Calculated properties

an O vacancy adjacent to the Si(001)/SiO2 interface in model 3 (0.1 Å into the amorphous SiO2 from interface 1, total charge +1, reaction: Si-H-Si → Si-Si + H on a nearby anion) was studied in r²SCAN (remark: one path at one site in one model; not checked against measurements), where its reaction energy equals 0.80 eV.